Simulation summary

* Ge, doped with 10^20.04 cm⁻³ Ga, grown at 850 °C: VASP (PBEsol with hybrid band edges) log10 of the holes per cm³ 20.04, acceptor level 0.00817 eV, log10 of the compensating charge per cm³ 13.19, supersaturation -0.399 eV
* GaSe with 10^17.5 cadmium dopant atoms per cubic centimetre, synthesized at 600 °C with the anion share set to 0: VASP (PBEsol with hybrid band edges) log10 of the holes per cm³ 13.95, log10 of the compensating charge per cm³ 17.5, log10 of the solubility per cm³ 18.11, supersaturation -0.209 eV
* WS₂ with 10^20.5 tantalum dopant atoms per cubic centimetre, synthesized at 1100 °C with the anion share set to 0.8: VASP (PBEsol) log10 of the holes per cm³ 20.50, log10 of the solubility per cm³ 20.97, supersaturation -0.373 eV
* 4H-SiC crystal grown in hydrogen (10^−1 bar, 2200 °C, anion share 1) with Al incorporated at 10^20.52 cm⁻³: our DFT code (r2SCAN) (remark: hydrogen from H2 or its compound with the anion, whichever gives it the lower chemical potential) log10 of the holes per cm³ 20.52, log10 of the compensating charge per cm³ 16.75, supersaturation -0.133 eV